DFT results

PET-OMAD-S (machine-learned potential) run on 4H-ZnS (P63mc), started as P63mc finished: B_0 = 76 GPa; vs observed: ZnS (cubic, F-43m): bulk modulus = 77.1 GPa